La2CCl (No. 166) | r²SCAN | computed electronic band gap: 0.00 eV